crystal	space group	case	functional	remark	result
monoclinic GeSiO4	P2, no. 3	-1% uniaxial strain along [001]	rigid-ion Morse (force field)	doubtful: the cell may not be fully relaxed	V/N 14 Å^3/atom
Sn2SSe3	-	sheet, on the lattice of Mo2SSe3	GGA-PBE	-	work function 5.4 eV
PtPdNi2Ge4	Pm	+2% biaxial strain in the (001) plane, other dimensions held	SevenNet-l3i5 (machine-learned potential)	-	strain energy E_s 10.66 meV per atom; mean biaxial stress (tension positive) 5.341 GPa
wurtzite ZnSe	-	+1% biaxial strain in the (0001) plane	Stillinger-Weber (force field)	-	strain energy E_s 1.594 meV per atom; mean biaxial stress (tension positive) 1.140 GPa
InGa5P6	P3m1	-	PET-OMAD-S (machine-learned potential)	-	arithmetic mean of the Voigt and Reuss shear moduli 40.09 GPa; Hill Young's modulus E_H 102.0 GPa; C11 130.4 GPa; C12 53.14 GPa; C13 36.30 GPa; C33 160.6 GPa
hexagonal TaZrN2	P-6, no. 174	-	PET-OMAD-S (machine-learned potential)	-	lowest zone-center optical phonon frequency (negative if imaginary) 167.0 cm⁻¹
tetragonal W2MoGe3Si3	I4mm, no. 107	-	r2SCAN meta-GGA	-	V/N 14 Å^3/atom
hexagonal IrRh2Co9	P-62m, no. 189	+1.5% biaxial strain in the (0001) plane	DFT-LDA	-	electron spin polarization in an energy window around E_F -20.35 %; maximum spin magnetic moment on a single atom 1.705 μB